DFT results

[r2SCAN+D3(BJ)] PtSn2S4Se2 in P3m1, #156, cell parameters taken from Ti2PtS4Se2: nearest-neighbor distance averaged over all atoms = 2.494 angstrom, mean distance d_avg of the 6 nearest atoms from the Sn site = 2.546 angstrom
[r²SCAN] CuSrSi in P-6m2, #187, cell parameters taken from SrGaSi: nearest-neighbor distance averaged over all atoms = 2.735 angstrom, mean distance d_avg of the 3 nearest atoms from the Cu site = 2.413 angstrom
[r²SCAN] InGa4PBi4 in R3m, #160, cell parameters taken from InGa4PSb4: nearest-neighbor distance averaged over all atoms = 2.605 angstrom, mean distance d_avg of the 4 nearest atoms from the Bi site = 2.678 angstrom
[r²SCAN] rhombohedral barium bismuthate, strained +2.25% in shear between [1-100] and [0001] (remark: doubtful: the cells may differ in a second way, such as a distortion that only some of them made, so their differences needn't come from the stated change): nearest-neighbor distance averaged over all atoms = 2.260 angstrom, shortest Bi–neighbor distance in the first coordination shell = 2.120 angstrom, maximum first-shell bond length around bismuth = 2.305 angstrom
[r²SCAN] LiAgCu in P3m1, on the lattice of PdAgCu: nearest-neighbor distance averaged over all atoms = 2.656 angstrom, mean distance d_avg of the 12 nearest atoms from the Li site = 2.738 angstrom
[r²SCAN] B19 PdTi, +2.4% (100) biaxial strain, out-of-plane dimension fixed: nearest-neighbor distance averaged over all atoms = 2.738 angstrom, shortest Pd–neighbor distance in the first coordination shell = 2.738 angstrom, maximum first-shell bond length around palladium = 2.967 angstrom
[HSE06] Cd4Mg2S3Se3 in Cm, #8, cell parameters taken from Mg2Pb4S3Se3: nearest-neighbor distance averaged over all atoms = 2.593 angstrom, mean distance d_avg of the 6 nearest atoms from the Cd site = 2.997 angstrom
[r²SCAN] ordered Mg0.75Zn0.25O in P-6m2, #187, uniaxial [11-20] strain of +3%, laterally clamped: nearest-neighbor distance averaged over all atoms = 2.035 angstrom, shortest O–neighbor distance in the first coordination shell = 2.035 angstrom, maximum first-shell bond length around oxygen = 2.137 angstrom